DFT results

| formula | symmetry | system | theory | result |
|---|---|---|---|---|
| LiSbF2Br2 (100) surface | Pmn21, No. 31 | 5.9 Å film | PBE0@PBE | theoretical direct band gap 4.042 eV |
| Hf3CoNiSi3 | Cmc21, No. 36 | - | GGA-PBEsol | density of electronic states g(E) within roughly 0.4 eV on either side of the Fermi level 0.613 states/eV per atom; ΔH_mix relative to Hf3Co2Si3 (Cmcm) and Hf3Ni2Si3 (Cmcm) 2.557 meV atom⁻¹ |
| ZrRu2 | P63/mmc | (10-10) surface, 4.4 Å film | GGA-PBE | density of electronic states g(E) within roughly 0.2 eV on either side of the Fermi level 1.453 states/eV per atom |
| ordered Pt2Si0.25Ge0.75 | P4/mmm, No. 123 | - | PET-OMAD-S (machine-learned potential) | heat of formation -0.5 eV per atom |